Simulation summary

- Bi2BaTe4 (space group #63): r2SCAN+rVV10 first-neighbor distance r(Bi–Te) 3.04 Å, first-neighbor distance r(Ba–Te) 3.37 Å
- NbZr3Sb (space group #12): r²SCAN distance between nearest niobium atoms 2.92 Å, first-neighbor distance r(Zr–Nb) 2.98 Å, first-neighbor distance r(Zr–Sb) 3.03 Å
- CoRbH4 (space group #12): r²SCAN first-neighbor distance r(Co–H) 1.47 Å, first-neighbor distance r(Rb–H) 2.70 Å
- Cu3V4Sc2C3 (space group #15): r²SCAN first-neighbor distance r(V–C) 1.97 Å, first-neighbor distance r(Sc–C) 2.31 Å, distance between nearest copper atoms 2.58 Å
- Cu3Se2O6Br2 (space group #12): r2SCAN+U+rVV10 first-neighbor distance r(Se–O) 1.67 Å, first-neighbor distance r(Cu–O) 1.92 Å, first-neighbor distance r(Cu–Br) 2.38 Å
- TiHfMg (space group #129): r²SCAN first-neighbor distance r(Hf–Ti) 2.96 Å, distance between nearest magnesium atoms 3.01 Å
- Sn3Ag4Sr2Ge (space group #115): r²SCAN first-neighbor distance r(Ag–Sn) 2.71 Å, first-neighbor distance r(Ag–Ge) 2.76 Å, first-neighbor distance r(Sr–Sn) 3.54 Å
- WVB2 (space group #38): r²SCAN distance between nearest boron atoms 1.82 Å, first-neighbor distance r(V–B) 2.26 Å, first-neighbor distance r(W–B) 2.29 Å
- Zn5AuCu (space group #74): r²SCAN distance between nearest zinc atoms 2.52 Å, first-neighbor distance r(Cu–Zn) 2.55 Å, first-neighbor distance r(Au–Zn) 2.58 Å
- Tl4OIBr (space group #11): r2SCAN+rVV10 first-neighbor distance r(Tl–O) 2.29 Å, first-neighbor distance r(Tl–Br) 3.24 Å, first-neighbor distance r(Tl–I) 3.47 Å
- RhSr3Ge3 (space group #63): r²SCAN first-neighbor distance r(Rh–Ge) 2.60 Å, distance between nearest germanium atoms 2.76 Å, first-neighbor distance r(Sr–Ge) 3.17 Å
- C40 tungsten disilicide: r²SCAN distance between nearest silicon atoms 2.56 Å, first-neighbor distance r(W–Si) 2.58 Å